1. Si(100)-(2×1), with one NH2 and one H on each dimer, and every NH2 on the same side of the row, reaction N-H* + SiH3(NiPr2) → N-SiH3* + HNiPr2 (first ligand exchange), 1.18 nm² cell: r2SCAN+rVV10 Si–N interatomic distance for the new bond in the product structure 1.72 angstrom